Computed values

* Ir self-adatom on Ir(111) in the presence of 0.25 ML Cl: PBEsol (remark: not checked against measurements; a lower site may have been missed; the adatom is metastable, as it's lower once it enters or rearranges the surface; it may sink or react before it hops; the added element's arrangement is assumed) lowest-barrier direction's hop activation energy 0.358 eV
* Ta3Be2 in P4/mbm, averaged over orientations, single crystal with fully diffuse surfaces: r²SCAN+SOC + a Boltzmann size-effect model (remark: not checked against measurements; its bulk resistivity comes from a calculation that missed its lab check; the phonons aren't converged) electrical resistivity at T = 295 K for a square cross-section interconnect line with 5 nm width 57.0 micro-ohm cm, electrical resistivity at T = 295 K for a square cross-section interconnect line with 10 nm width 46.5 micro-ohm cm, electrical resistivity at T = 295 K for a square cross-section interconnect line with 20 nm width 41.5 micro-ohm cm, electrical resistivity at T = 295 K for a square cross-section interconnect line with 50 nm width 38.8 micro-ohm cm